First-principles data

formula	space group	system	method	remark	result
reaction Co(iPr-amd)* + H* → Co* + HiPr-amd* on Co/Si-terminated CoSi(100)	-	HiPr-amd: N,N'-diisopropylacetamidine, iPr-amd: N,N'-diisopropylacetamidinate	optB88-vdW//rev-vdW-DF2	this method puts whole depositions too far uphill	ΔE_r (each adsorbed species calculated separately) 0.69 eV
C-type dysprosia	-	B-on-Dy substitution, 8a site, CN = 6 (O), d_avg = 2.28 Å	DD-RSH-CAM	-	emission bandwidth at 300 K for electron capture by a center of charge +1 0.69 eV
InGaZnO4	#10	diffusion of interstitial Ag, with its cations ordered, path: the lowest for long-range travel along one line, charge +1	r²SCAN	a rival form or path lies close; not checked against measurements	strain derivative of the migration barrier for biaxial strain in the (001) plane (tensile positive) -120 meV/%; strain coefficient of the migration energy under uniaxial tension along [100] -91 meV/%
O on an outer site of N in free-standing monolayer MoSi2N4	-	-	HSE	depends on the cell's size; the carrier is lower when delocalised; such values missed their lab check	ε(1-/0) − E_v 2.67 eV; E_c − ε(1-/0) -0.39 eV; (0/-1) charge transition level relative to the vacuum level -3.12 eV
the gas-phase dissociative electron attachment e⁻ + Pt(MeCp) → Pt⁻ + MeCp	-	-	PBE0-D3(BJ)//ωB97X-D3(BJ)	not checked against measurements	E_th (thermochemical, 0 K) 0.73 eV
alpha-As2Te3	#12	Ru_As defect, Wyckoff position 4i, 6-fold coordinated by Te, average bond length 2.87 Å	r2SCAN+rVV10 with HSE06 band edges	such peaks were too low in GaN; this method missed its lab check on levels	PL peak position for radiative electron capture by the 0 charge state 0.35 eV
the gas-phase dissociative ionization e⁻ + WO2(NH2)2 → WO2(NH2) + NH2⁺ + 2 e⁻	-	-	PBE0-D3(BJ)//ωB97X-D3(BJ)	not checked against measurements	E_th (thermochemical, 0 K) 15.37 eV
2 ML of pseudomorphic Ru on Ir(111)	-	-	GGA-PBEsol	the added element's arrangement is assumed	work function Φ 4.99 eV
oxygen vacancy (V_O) in amorphous indium gallium zinc oxide with In:Ga:Zn = 2:1:2	-	sample-averaged value	HSE	a learned potential made the glass; not checked against measurements; the RPA puts such levels lower in energy	+2/0 transition level depth below the conduction band edge, from the global-minimum site of each charge state -0.28 eV
anatase (TiO2)	-	diffusion of interstitial C, path: the lowest for long-range travel, charge +4	GGA-PBEsol	not checked against measurements	diffusion barrier 1.19 eV; migration volume (positive if pressure raises the barrier) 1.4 Å^3; strain derivative of the migration barrier for biaxial strain in the (001) plane (tensile positive) -57 meV/%; min. dE_m/dε over orientations (uniaxial stress ∥ [100], tensile ε > 0) -34 meV/%; max. dE_m/dε over orientations (uniaxial stress ∥ [100], tensile ε > 0) -13 meV/%
interfacial N interstitial in the coincidence cell of tetragonal MoSi2(110) on Ta-terminated WC-type TaN(0001)	-	one solute atom per 0.71 nm², with TaN strained 2.8% and 2.5% to fit a 4:9 surface-cell match at 0.1° rotation	r²SCAN	not checked against measurements; an idealized interface, with no sites tried inside the TaN; the host has moments that may be an artifact; the conductor would break within itself first	ΔE_FS of an interstitial solute, bulk MoSi2 site to TaN fracture surface (negative if bound) -6.24 eV
short-circuited TiN(110)/wurtzite AlN(0001)/TiN(110) capacitor	-	8 cation layers, mismatch taken up by straining the rock-salt TiN, abrupt interfaces, no domain walls	r2SCAN+rVV10	the same calculation in HSE06 missed its lab check; the electrode is strained by up to 6.0%	E_C − E_F at the interface that the polarisation points away from 3.54 eV; n-type SBH (polarization into the interface) 2.08 eV; hole SBH at the interface on the tail side of the polarization vector 1.34 eV; depth of the valence-band maximum below the electrode Fermi level (P toward the interface) 2.80 eV
bare molybdenum(110)	-	reaction Mo(CO)6 → Mo(CO)6* (between the inhibitors) at a full inhibitor layer of 2,2,6,6-tetramethyl-3,5-heptanedione (enol) (bound by Hthd → C11H19O2* + ½ H2; 1.3 per nm²), surface cell area 1.54 nm², p = 10 Pa	transition-state theory on r2SCAN+rVV10	not checked against measurements; from a constrained structure, not a true saddle; the top may be a constrained point on the way into the layer; with estimated vibrations	log10(r_net / s⁻¹) per site at 150 °C, competing reactions neglected 3.3; log10(r_net / s⁻¹) per site at 250 °C, competing reactions neglected 2.3; log10(r_net / s⁻¹) per site at 350 °C, competing reactions neglected 1.7
Ag adatom on free-standing 1H-MoS2 monolayer with a θ = 21.8° 5-7 tilt GB featuring S-S bonds	-	-	r2SCAN+rVV10	this method missed its lab check	adsorption energy at the most stable site, relative to the isolated atom (positive = bound) 1.63 eV; lowest-energy-site energy with respect to bulk silver 1.54 eV; energy relative to an adatom on the pristine sheet at its deepest site -0.76 eV
Si–O bond cleavage in SiF3-OSi(OH)F2 (a cluster model of SiO2) by OH⁻ in aqueous solution	-	explicit solvation by 3 further H2O, 1 mol dm⁻³ etchant, by an associative mechanism	r2SCAN-D4/SMD//B3LYP-D4	this method missed its lab check; the change with temperature is unreliable	common logarithm of the transition-state theory (TST) rate per bond per second in 1 molar etchant at 80 °C 4.6
monoclinic HfO2	-	Mo_i defect, M_tot = 1 μ_B at q = -3, M_tot = 0 μ_B at q = -4	HSE	one charge is never the lowest (negative U); the host also self-traps holes; such values missed their lab check	luminescence band width at 0 K for capture of a hole by the defect with charge -4 0.40 eV
gas-phase negative ion formation via e⁻ + HfOCl → HfO + Cl⁻	-	-	B2GP-PLYP-D3(BJ)//ωB97X-D3(BJ)	not checked against measurements	E_th (thermochemical, 0 K) 0.76 eV
β-Si3N4	#176	Sn_Si defect, charge -1, spin 1/2, about Cs symmetry, nucleus: Sn with 4 N at 2.03 to 2.11 Å, part of the defect and with the most spin	HSE	this charge is never the stable one; the isotropic part lacks core polarization	principal ¹¹⁹Sn hyperfine coupling constant of smallest magnitude -11247 MHz; ¹¹⁹Sn hyperfine A-tensor eigenvalue with the second-largest absolute value -11251 MHz; A(¹¹⁹Sn) principal value (largest in magnitude) -11852 MHz
rock-salt MgO	-	C_O defect, charge 0, spin 1, about D3d symmetry, nucleus: O with 6 Mg at 2.10 Å, 5.95 Å from the atom with the most spin, mean of 6 alike	DD-PBE0 on HSE06 geometries	-	isotropic hyperfine interaction with the oxygen-17 nucleus -0.23 MHz; oxygen-17 anisotropic hyperfine constant b, defined by A∥ = a + 2b -0.15 MHz; ¹⁷O C_Q -0.01 MHz; ∫(ρ↑ − ρ↓) dV over the atom's Voronoi cell 0.001 electrons
a 4-layer stack of MoS2 in AbA BaB AcA CaC stacking	-	sites lettered from the bottom, anions in capitals	r2SCAN+rVV10	not checked against measurements	VBM at Γ relative to the vacuum level above -5.572 eV; fraction of the VBM state localized on layer 1 from the bottom 6 %; fraction of the VBM state localized on layer 2 from the bottom 34 %; fraction of the VBM state localized on layer 3 from the bottom 47 %; fraction of the VBM state localized on layer 4 from the bottom 13 %; CBM energy at the K point referenced to the top-surface vacuum level -4.443 eV
4H-SiC	-	P_C defect, Wyckoff 2a site, 4-fold coordinated by Si, mean neighbour distance 1.89 Å	HSE	a further charge may be stable; this method missed its lab check	highest stable charge state 1 e; lowest stable net charge 0.00 e
RuCpEt(CO)2 adsorbed on Si(100)-(2×1), with one OH and one H on each dimer, and every OH on the same side of the row	-	molecular adsorption, coverage 0.85 nm⁻²	RPBE-D3//r2SCAN+rVV10	not checked against measurements	adsorption energy E_ads (negative = exothermic) -0.60 eV
reactant complex of the gas-phase ligand exchange Cu(acac)2 + SiH2Cl2 → Cu(acac)Cl + SiH2ClOC(CH3)(CHC(CH3)(O))	-	doublet; acac: acetylacetonate	PBE0-D3(BJ)//ωB97X-D3(BJ)	not checked against measurements	enthalpy change from the free reactants at 298 K -24.3 kJ mol⁻¹
TiC(001)/P4mm-KNbO3(001)/TiC(001) capacitor under short-circuit boundary conditions	-	16 cation planes thick, ending in NbO2 below and KO above, rock-salt TiC strained to fit the film, abrupt single-domain model, polarized toward the top interface	r2SCAN+rVV10	the same calculation in HSE06 missed its lab check; the electrode is strained by up to 8.1%; sensitive to the k-mesh; carriers spilled into the film in r2SCAN+rVV10, so barriers and fields reflect a pinned band edge, not the interface	E_C − E_F at the interface that the polarisation points away from 0.09 eV; n-type SBH (polarization into the interface) -0.52 eV; hole SBH at the interface on the tail side of the polarization vector 1.88 eV; depth of the valence-band maximum below the electrode Fermi level (P toward the interface) 2.50 eV